At the r²SCAN level, Ce3Ru4Al12 (P63/mmc) shows a heat of formation of -0.69 eV atom⁻¹. At the r²SCAN level, Li4Ce3USe8 (R-3m) shows a heat of formation of -1.84 eV atom⁻¹. At the r2SCAN+U level, Li2PbMnF6 (R3) shows a heat of formation of -2.89 eV atom⁻¹. According to r2SCAN+rVV10, La3Sb2Se (P-3m1) has a heat of formation of -1.78 eV atom⁻¹. According to r²SCAN, Ti5AgGa3 (P63/mcm) has a heat of formation of -0.38 eV atom⁻¹. At the r2SCAN+rVV10 level, NaTl2F3 (Immm) shows a heat of formation of -2.19 eV atom⁻¹. At the r2SCAN+rVV10 level, Sr3InN (C2/m) shows a heat of formation of -0.57 eV atom⁻¹. According to r2SCAN+rVV10, CsAgPuSe3 (Cmcm) has a heat of formation of -1.34 eV atom⁻¹. At the r²SCAN level, Cs2CaNb2O7 (I4/mmm) shows a heat of formation of -2.80 eV atom⁻¹. According to r²SCAN, ScGaSn (Cmcm) has a heat of formation of -0.44 eV atom⁻¹. According to r2SCAN+rVV10, Tl3Sc2PaTe6 (C2/m) has a heat of formation of -0.95 eV atom⁻¹. At the r2SCAN+rVV10 level, RbKCdBr4 (P21/m) shows a heat of formation of -1.57 eV atom⁻¹. At the r2SCAN+rVV10 level, Na3YNp2Se6 (C2/m) shows a heat of formation of -1.82 eV atom⁻¹. According to r²SCAN, FePd2Pt8 (C2/m) has a heat of formation of -0.14 eV atom⁻¹. At the r²SCAN level, CsSbPoO6 (Imma) shows a heat of formation of -1.30 eV atom⁻¹. According to r²SCAN, AgZrGe2O7 (C2) has a heat of formation of -1.98 eV atom⁻¹. At the r²SCAN level, NaPbCuO4 (Imma) shows a heat of formation of -0.98 eV atom⁻¹. According to r2SCAN+U, Rb3Mn4F12 (Im-3m) has a heat of formation of -2.99 eV atom⁻¹. According to r²SCAN, Sc2PdGe (P21/m) has a heat of formation of -0.92 eV atom⁻¹. According to r2SCAN+U+rVV10, Rb3KMn2Cl9 (P-3m1) has a heat of formation of -1.88 eV atom⁻¹. At the r²SCAN level, C36 NbZn2 (P63/mmc) shows a heat of formation of -0.23 eV atom⁻¹. According to r²SCAN, NbMnB4 (Pbam) has a heat of formation of -0.45 eV atom⁻¹. According to r²SCAN, ScMn2GeC (Cmcm) has a heat of formation of -0.36 eV atom⁻¹. According to r2SCAN+U, Ca2SnVO6 (P21/c) has a heat of formation of -2.74 eV atom⁻¹. According to r2SCAN+rVV10, Ba5BiP2 (I4/mcm) has a heat of formation of -1.21 eV atom⁻¹. According to r2SCAN+rVV10, AgTeBr (P21/m) has a heat of formation of -0.27 eV atom⁻¹. According to r2SCAN+rVV10, BiBr2F (Immm) has a heat of formation of -1.37 eV atom⁻¹. At the r2SCAN+U level, BaCoO2Br (Cmcm) shows a heat of formation of -2.02 eV atom⁻¹. At the r²SCAN level, La2Ir4SnGe3 (P-4m2) shows a heat of formation of -0.81 eV atom⁻¹. At the r²SCAN level, CaAg4Bi (F-43m) shows a heat of formation of -0.24 eV atom⁻¹. According to r²SCAN, Ca2AlTiO6 (P21/c) has a heat of formation of -3.14 eV atom⁻¹. At the r²SCAN level, BaPtCuSb2 (P4/nmm) shows a heat of formation of -0.75 eV atom⁻¹.